DFT results

Calculations on a metal with a share of the trapped electrons at interstitial H (charge -1; with two electrons trapped on metals) in amorphous multicomponent oxide with In, Ga and Zn cations in a mole ratio of 1:2:1 with LAK on r2SCAN geometries (remark: such values missed their lab check; a learned potential made the glass; some sites may ionize in a larger cell; most sites include a lasting rearrangement of the glass; most sites are probably less stable than at charge +1) yield a mean absolute ⁷¹Ga quadrupolar coupling constant C_Q over 17 sites where that atom is Ga of 21.8 MHz, a lower end of the range of unsigned ⁷¹Ga quadrupole couplings C_Q at 17 such gallium sites of 8.6 MHz, a largest absolute ⁷¹Ga NQCC (C_Q) across 17 sites where that atom is Ga of 29.1 MHz and a 1σ variability of the ⁷¹Ga QCC magnitude (C_Q) among 17 Ga sites of 6.6 MHz.
Calculations on the metal atom (of those within 4 Å) whose 1s level changes most at interstitial H (charge +1) in amorphous Ga-Zn oxide (Ga:Zn = 2:1) with r²SCAN (remark: such values missed their lab check; a learned potential made the glass; some sites include a lasting rearrangement of the glass) yield a largest absolute ⁷¹Ga NQCC (C_Q) across 19 sites where that atom is Ga of 32.5 MHz, a 1σ variability of the ⁷¹Ga QCC magnitude (C_Q) among 19 Ga sites of 6.4 MHz, an average absolute ⁷¹Ga C_Q of the 14 Ga sites with 4 O bonds of 18.2 MHz and an average absolute ⁷¹Ga C_Q of the 4 Ga sites with 5 O bonds of 18.1 MHz.